compound, symmetry, method, lowest ω_opt(Γ) (< 0 if imaginary) [cm^-1]
RhTi3, #63, PET-OMat-S (machine-learned potential), 55.32